DFT results

hybrid DFT (HSE06) predicts that Hf_Al point defect close to the interface of amorphous HfO₂ on amorphous Al₂O₃ (site in the amorphous Al₂O₃ film, 2.1 Å off interface 1, CN = 5 (O)) (remark: one site in one model; one charge is only metastable; the glass itself may hold the carrier; this method missed its lab check) has an unrelaxed trap level (0 → +1, initial-state geometry) above the valence band top of amorphous HfO₂ of 3.84 eV, a relaxation energy after the vertical transition from charge 0 to +1 of 1.56 eV and a mass-weighted distortion ΔQ (+1/0) of 4.8 amu^½ Å.